At the optB88-vdW//rev-vdW-DF2 level, CH3C(CH2)(CH3)N ligand transfer from adsorbed W(CH3C(CH2)(CH3)N)((CH3)3CN) to the W(110) surface leaving adsorbed W((CH3)3CN) (remark: this method puts whole depositions too far uphill; a ligand is bound by another atom than usual; a bond is so stretched that an adsorbate may be little more than its pieces) shows a ΔE_rxn (species adsorbed separately) of -0.17 eV.
At the RPBE//rev-vdW-DF2 level, the H-transfer step from adsorbed CHCHCH(O)CHCCC to the Ru(10-11) surface, CHCHCH(O)CHCCC* → CCHCH(O)CHCCC* + H* (remark: not checked against measurements) shows a ΔE_rxn (species adsorbed separately) of -0.69 eV.
According to rev-vdW-DF2//r2SCAN+rVV10, the reaction [CH3O3S]* + MoO2Cl2 → Cl* + [CH3O3S]MoO2Cl at a full inhibitor layer of methanesulfonic acid (bound by MeSO3H + OH* → CH3SO3* + H2O; 3.6 per nm²) on a-Al2O3 (7.2 OH/nm²) (1.11 nm² cell) (remark: not checked against measurements; one patch of a glass that a learned potential made; the slab has a lower form) has an E(separated products) − E(separated reactants) of 0.91 eV.
According to rev-vdW-DF2, the O-transfer step from adsorbed MoO2 to the Mo(110) surface, MoO2* → MoO* + O* (remark: this method puts whole depositions too far uphill) has a ΔE_rxn (species adsorbed separately) of 0.02 eV.
At the rev-vdW-DF2 level, H atom transfer from adsorbed CHCHCHC to the Si-terminated NbSi2(10-12) surface, leaving CCHCHC* (remark: not checked against measurements) shows a ΔE_rxn (species adsorbed separately) of 0.06 eV.
According to RPBE//rev-vdW-DF2, the reaction Ru(EtCp)* + H* → Ru* + EtCpH* on Al-terminated RuAl(100) (EtCpH: 1-ethylcyclopentadiene) (remark: this method puts whole depositions too far uphill) has a ΔE_rxn (species adsorbed separately) of 1.66 eV.
At the RPBE//rev-vdW-DF2 level, the reaction Al(acac)Cl* → AlCl* + acac* on Al-terminated θ-CuAl2(001) (acac: acetylacetonate) (remark: this method puts whole depositions too far uphill; the surface itself rearranges) shows a ΔE_rxn (species adsorbed separately) of 0.62 eV.
According to HSE06-D3(BJ)//r2SCAN+rVV10, the ligand transfer O* + SOCl2 → O-SOCl* + Cl*, which hands Cl to a top Zr atom (originally bonded to 6 O) on bare monoclinic ZrO2(-111) (1.33 nm² cell) (remark: not checked against measurements; the ligand ends on another atom) has a reaction energy relative to the separated reactants of -3.36 eV.